Computed values

[TM] L12 InPt3(111) surface [Pm-3m, cubic], thickness t = 6.9 Å: calculated energy gap = 0.00 eV; vs experimental value: bulk InPt3 (Cu3Au type, Pm-3m): band gap = 0 eV (a metal, no gap)
[DFT-HSE06] orthorhombic ordered Mg0.5Zn0.5LaSn [Immm, orthorhombic]: calculated energy gap = 0.00 eV
[r2SCAN-L] Sr2CaGa2Ge2 [Immm]: calculated energy gap = 0.00 eV
[DFT-HSE06] rhombohedral InS2Sb [R-3m, rhombohedral]: calculated energy gap = 0.00 eV